Computed values

amorphous Si2N2O with 1.7 NH2, 3.4 OH and 3.4 NH per nm², reaction N-H* + Si3H8 → N-SiH2(SiH3)* + SiH4, 1.18 nm² cell by HSE06-D3(BJ)//r²SCAN+rVV10 (remark: not checked against measurements; its edge-sharing tetrahedra may be unusually reactive; one patch of a glass that a learned potential made; the slab has a lower form) => reaction energy (from the separated reactants to the adsorbed products) -0.80 eV, reaction energy (from the separated reactants to the separated products) -0.46 eV, desorption energy of the gaseous product 0.33 eV
a-Al2O3 (7.2 OH/nm²) after the reaction O-H* + Mo(NMe2)4 → O-Mo(NMe2)3* + HNMe2, reaction Mo(NMe2)3* + H2 → MoH(NMe2)2* + HNMe2, 1.11 nm² cell by rev-vdW-DF2//r²SCAN+rVV10 (remark: not checked against measurements; a structure isn't fully relaxed; one patch of a glass that a learned potential made; the precursor's own reaction is doubtful; the slab has a lower form) => reaction energy (from the separated reactants to the separated products) 1.13 eV
Nb(CH3O)5(a) + H(a) → Nb(CH3O)4(a) + CH3OH(a) on NbSi2(10-12) (Si-terminated) by r²SCAN+rVV10//rev-vdW-DF2 (remark: this method puts whole depositions too far uphill) => reaction energy (each species adsorbed separately) 0.89 eV
bare Cu(111), reaction CH3S* + H2O → MeSH + OH* at a full inhibitor layer of methanethiol (bound by MeSH → CH3S* + ½ H2; 6.1 per nm²), 1.48 nm² cell by RPBE//r²SCAN+rVV10 (remark: r2SCAN+rVV10 missed its lab check on layers' densities and losses) => reaction energy (from the separated reactants to the adsorbed products) 1.48 eV, reaction energy (from the separated reactants to the separated products) 0.59 eV, desorption energy of the gaseous product -0.88 eV
CHNH(a) → CNH(a) + H(a) step on the C49-TiSi2(021) slab terminated by Si (bulk cell with a < c < b) by rev-vdW-DF2 (remark: not checked against measurements) => reaction energy (each species adsorbed separately) 0.23 eV
surface dissociation step COOH* + * → CO2* + H* on Al/Ni-terminated NiAl(110) by RPBE//rev-vdW-DF2 (remark: not checked against measurements) => reaction energy (each species adsorbed separately) -0.13 eV
bare Ru(0001) slab, reaction Ti(NMe2)4 → Ti(NMe2)3* + NMe2* (Ti(NMe2)4 = tetrakis(dimethylamido)titanium) at a full inhibitor layer of aniline (bound by aniline → C6H6N* + ½ H2; 1.9 per nm²), 1.57 nm² cell by optB88-vdW//r²SCAN+rVV10 (remark: not checked against measurements) => reaction energy (from the separated reactants to the adsorbed products) -0.50 eV
dissociation of adsorbed SiH3SiH2 into adsorbed SiH3 and SiH2 on the Si-terminated CoSi2(111) surface by rev-vdW-DF2 (remark: not checked against measurements; a bond is so stretched that an adsorbate may be little more than its pieces) => reaction energy (each species adsorbed separately) -0.35 eV
the reaction CH3C(CH2)(CH3)N* → CH3C(CH2)CH3* + N* on Al-terminated Al3Ta(110) by rev-vdW-DF2 (remark: not checked against measurements) => reaction energy (each species adsorbed separately) 0.37 eV
amorphous SiO2 with 4.1 OH per nm², reaction O-H* + Ru(EtCp)2 → O-Ru(EtCp)* + EtCpH (Ru(EtCp)2 = bis(ethylcyclopentadienyl)ruthenium) at a full inhibitor layer of butyltrihydroxysilane (bound by Si(nBu)(OH)3 + H* → SiC4H11O2* + H2O; 2.8 per nm²), less one molecule per cell,, 1.45 nm² cell by HSE06-D3(BJ)//r²SCAN+rVV10 (remark: not checked against measurements; one patch of a glass that a learned potential made; the slab has a lower form) => reaction energy (from the separated reactants to the adsorbed products) 0.52 eV
MoO2(HCl)(NH2)Cl* dissociation to MoO2(NH2)Cl* + HCl* on β-Mo2N(001) (Mo/N termination) by r²SCAN+rVV10//rev-vdW-DF2 (remark: this method puts whole depositions too far uphill) => reaction energy (each species adsorbed separately) -0.12 eV
elementary step WCl5* + H* → WCl4* + HCl* on W(110) by optB88-vdW//rev-vdW-DF2 (remark: this method puts whole depositions too far uphill) => reaction energy (each species adsorbed separately) 1.48 eV
bare Si(100), with buckled dimers (p(2×2)), etch step CH3Cl(g) → CH3 (on 1 Si) + Cl (on 1 Si) (CH3Cl breaking its C-Cl bond), 1.18 nm² cell by r²SCAN+rVV10 (remark: not checked against measurements; its electronic state is in doubt) => reaction energy (from the separated reactants to the product, at the best site found) -3.50 eV
the reaction SiCl2* → SiCl* + Cl* on Rh(111) by r²SCAN+rVV10//rev-vdW-DF2 (remark: not checked against measurements; the slab's lower magnetic state isn't used) => reaction energy (each species adsorbed separately) -0.70 eV
ZnF2(110), ligand transfer F* + AlCl(CH3)2 → Cl* + AlF(CH3)2, which hands Cl to a top Zn atom (originally bonded to 5 F), 1.65 nm² cell by HSE06-D3(BJ)//r²SCAN+rVV10 (remark: not checked against measurements; the product has a lower form) => reaction energy (from the separated reactants to the separated products) 0.15 eV, desorption energy of the gaseous product 1.74 eV
surface dissociation step C2H2* + * → CHC* + H* on Al/Co-terminated CoAl(110) by RPBE//rev-vdW-DF2 (remark: not checked against measurements) => reaction energy (each species adsorbed separately) 0.32 eV
reaction HF* → F* + H* on Ni/Si-terminated NiSi(010) (axes b < a < c) by RPBE//rev-vdW-DF2 (remark: not checked against measurements) => reaction energy (each species adsorbed separately) -1.64 eV
bare Co(0001), reaction Hf(NMe2)4 → Hf(NMe2)3* + NMe2* (Hf(NMe2)4 = tetrakis(dimethylamido)hafnium) at a full inhibitor layer of acetic acid (bound by AcOH → C2H3O2* + ½ H2; 6.8 per nm²), less one molecule per cell,, 1.47 nm² cell by r²SCAN+rVV10 (remark: not checked against measurements) => reaction energy (from the separated reactants to the adsorbed products) -0.64 eV
borophosphosilicate glass with three B and two P to 14 Si (modelled as Si28B6P4O75), reaction P-O + H2O → P-OH + H-O of one molecule with one P-O bond, at one 1.58 Å bond picked for a low transition state, with the attacked P bonded to 4 O, and the leaving O to 1 P and 1 Si at an angle of 131° to the bond by r²SCAN+rVV10 (remark: this method missed its lab check on reaction energies; the glass is a bond-switching model) => reaction energy (from the free gas and the empty glass, negative if favourable) -0.67 eV
loss of one CH3CH(CH2)CH3 ligand from Ti(CH3CH(CH2)CH3)Cl3* to form TiCl3* and CH3CH(CH2)CH3* on aluminum-terminated Al3Ti(110) by optB88-vdW//rev-vdW-DF2 (remark: this method puts whole depositions too far uphill) => reaction energy (each species adsorbed separately) 0.26 eV
Re(0001) bearing 3.8 terrace O per nm², etch step *ReO + *O → ReO2(g) (the Re is an adatom, and takes O from the terrace), 1.05 nm² cell by r²SCAN+rVV10 (remark: not checked against measurements) => reaction energy (to the adsorbed products, before desorption) 0.24 eV, reaction energy (to the adsorbed product in its lowest form found) -0.21 eV
reaction Si3H8* → SiH3SiH2* + SiH3* on Mo/Si-terminated tetragonal MoSi2(110) by RPBE//rev-vdW-DF2 (remark: not checked against measurements; an adsorbate has partly split) => reaction energy (each species adsorbed separately) -0.05 eV
F atom transfer from adsorbed SiF2CH3 to the Si-terminated NiSi2(111) surface, leaving SiFCH3* by rev-vdW-DF2 (remark: not checked against measurements) => reaction energy (each species adsorbed separately) 0.32 eV
bare TiN(100), reaction [C5HF6O2]* + MoO2Cl2 → Cl* + [C5HF6O2]MoO2Cl* at a full inhibitor layer of hexafluoroacetylacetone (enol) (bound by Hhfac → C5HO2F6* + ½ H2; 2.8 per nm²), 1.78 nm² cell by r²SCAN+rVV10 (remark: not checked against measurements; its electronic state is in doubt; other bonds change too) => reaction energy (from the separated reactants to the adsorbed products) 0.34 eV
amorphous TiO2 with 4.1 OH per nm², reaction O-H* + MoCl5 → O-MoCl4* + HCl at a full inhibitor layer of ethanol (bound by EtOH + OH* → C2H5O* + H2O; 4.1 per nm²), less one molecule per cell,, 1.46 nm² cell by HSE06-D3(BJ)//r²SCAN+rVV10 (remark: not checked against measurements; one patch of a glass that a learned potential made; other bonds change too) => reaction energy (from the separated reactants to the separated products) -0.19 eV
Si30C10O55H30 model of organosilicate glass (SiCOH) with a methyl-to-silicon ratio of 1:3, reaction Si-O + HCl → Si-Cl + H-O of one molecule with one Si-O bond, at one 1.65 Å bond picked for a low transition state, with the attacked Si bonded to 3 O and 1 C, and the leaving O to 2 Si at an angle of 122° to the bond by r²SCAN on r²SCAN+rVV10 geometries (remark: the same calculation in r2SCAN+rVV10 missed its lab check on reaction energies; the glass is a bond-switching model) => reaction energy (from the free gas and the empty glass, negative if favourable) 0.39 eV
amorphous WO3 with 4.1 OH per nm² (a model of tungsten's native oxide), reaction Hf(MeCp)2Me2 → Hf(MeCp)2Me* + Me* (Hf(MeCp)2Me2 = dimethylbis(methylcyclopentadienyl)hafnium), 1.46 nm² cell by optB88-vdW//r²SCAN+rVV10 (remark: not checked against measurements; one patch of a glass that a learned potential made) => reaction energy (from the separated reactants to the adsorbed products) -1.53 eV
reaction Ta(NH3)Cp(CO)* → TaCp(CO)* + NH3* on N-terminated ε-TaN(10-11) by RPBE//rev-vdW-DF2 (remark: this method puts whole depositions too far uphill) => reaction energy (each species adsorbed separately) -1.57 eV
splitting of MoO(CH2CHCH2)* into co-products MoO* and CH2CHCH2* on the (321) face of molybdenum by rev-vdW-DF2 (remark: this method puts whole depositions too far uphill) => reaction energy (each species adsorbed separately) -0.36 eV
reaction CH3CH2CHC* → CH3CHCHC* + H* on Si-terminated ZrSi2(021) (axes c < a < b) by r²SCAN+rVV10//rev-vdW-DF2 (remark: not checked against measurements) => reaction energy (each species adsorbed separately) -0.46 eV
CH2CHO(a) → CH2CO(a) + H(a) on the Ir(111) facet by rev-vdW-DF2 (remark: not checked against measurements) => reaction energy (each species adsorbed separately) -0.38 eV
amorphous HfO2 surface with an OH density of 6.7 nm⁻², reaction [C4H9S]* + Hf(OtBu)4 → OtBu* + [C4H9S]Hf(OtBu)3 (Hf(OtBu)4 = tetrakis(tert-butoxo)hafnium) at a full inhibitor layer of butanethiol (bound by BuSH + OH* → C4H9S* + H2O; 3.3 per nm²), less one molecule per cell,, 1.19 nm² cell by optB88-vdW//r²SCAN+rVV10 (remark: not checked against measurements; one patch of a glass that a learned potential made) => reaction energy (from the separated reactants to the separated products) 1.19 eV